Calculated properties

amorphous InGaZnO4 of low density (5.24 g/cm³), In atom (bonded to 6 O; 3.83 Å from the defect) at an O vacancy (charge 0; the missing O was bonded to 2 In, 1 Ga and 1 Zn; nearest metals Ga at 1.6 Å, Zn at 1.7 Å, In at 2.5 Å, In at 3.2 Å and Ga at 3.8 Å) | r²SCAN (remark: not checked against measurements; a learned potential made the glass; with the core hole its sign may differ) | initial-state In 1s binding-energy shift (relative to its element's mean in the defect-free film) 0.06 eV | initial-state In 1s binding-energy shift (relative to the same atom without the defect) 0.12 eV